Calculations on a neutral yttrium-site vacancy in Pt2RhY (P4/mmm, no. 123) (32-atom cell, from the pure elements) with r2SCAN+SOC (remark: doubtful: it includes the strain energy of another functional's geometry) yield a formation energy of 5.2 eV.

Calculations on a neutral tin-site vacancy (next to 2 S and 4 Se) in ordered SnS0.5Se1.5 (Pmn2_1, no. 31) (24-atom cell, from the pure elements) with vdW-DF2 yield a formation energy of 1.9 eV.

Calculations on a neutral Hf vacancy in CaHf2Ni9 (R-3m) (36-atom cell, from the pure elements) with BEEF-vdW (remark: doubtful: it includes the strain energy of another functional's geometry) yield a formation energy of 2.6 eV.

Calculations on neutral interstitial iridium in IrHfGe (Pnma, no. 62) (24-atom cell, from the pure elements) with r2SCAN meta-GGA yield a formation energy of 4.2 eV.

Calculations on a neutral niobium-site vacancy (site 3 of 5) in ZnWNb14 (P4/mmm, no. 123) (32-atom cell, from the pure elements) with DFT (PBEsol) yield a formation energy of 2.4 eV.

With r2SCAN meta-GGA, we obtain for a neutral Li vacancy in Li2MnF5 (C2/c) (32-atom cell, from the pure elements) a formation energy of 4.5 eV.

Calculations on a neutral Y vacancy in LiYF4 (I41/a) (24-atom cell, from the pure elements) with r2SCAN-L (remark: doubtful: it includes the strain energy of another functional's geometry) yield a formation energy of 19.7 eV.

With DFT (PBEsol), we obtain for a neutral Al-on-Co antisite (site 1 of 3) in IrCo5Al2 (Amm2) (32-atom cell, from the pure elements) (remark: doubtful: the cells may differ in a second way, such as a distortion that only some of them made, so their differences needn't come from the stated change) a formation energy of -0.8 eV.

With HSE06 hybrid DFT, we obtain for neutral antisite strontium on the yttrium sublattice (6-fold site) in ordered Sr0.5Ca0.5Y2S4 (R3m, no. 160) (28-atom cell, from the pure elements) (remark: doubtful: it includes the strain energy of another functional's geometry) a formation energy of 3.3 eV.

With BEEF-vdW, we obtain for a neutral In-on-As antisite (next to 4 Ga) in InGaAs2 (Pmm2) (24-atom cell, from the pure elements) (remark: doubtful: it includes the strain energy of another functional's geometry) a formation energy of 2.3 eV.

Calculations on a neutral Li interstitial in Si5C3 (P3m1) (32-atom cell, Si-rich) with DFT-LDA (remark: doubtful: it includes the strain energy of another functional's geometry) yield a formation energy of 0.3 eV.

With HSE06+D3(BJ), we obtain for neutral antisite tellurium on the selenium sublattice (site 3 of 3) in a sheet of ordered PtSe1.5Te0.5 (24-atom cell, from the pure elements) (remark: doubtful: it includes the strain energy of another functional's geometry) a formation energy of 0.0 eV.

Calculations on a neutral B vacancy in NbPtB (Cmcm) (30-atom cell, from the pure elements) with SevenNet-l3i5 (machine-learned potential) yield a formation energy of 1.8 eV.

Calculations on neutral interstitial hydrogen in Pd4Pt2Y2B (I4/mmm, no. 139) (36-atom cell, from the pure elements) with HSE06 hybrid DFT (remark: doubtful: it includes the strain energy of another functional's geometry) yield a formation energy of 0.8 eV.

Calculations on a neutral H interstitial in Ti3NTe (Cmcm) (30-atom cell, from the pure elements) with optPBE-vdW (remark: doubtful: it includes the strain energy of another functional's geometry) yield a formation energy of -0.3 eV.

With r2SCAN meta-GGA, we obtain for a neutral silver-site vacancy in CuAgPS4 (I-4, no. 82) (35-atom cell, from the pure elements) a formation energy of 1.2 eV.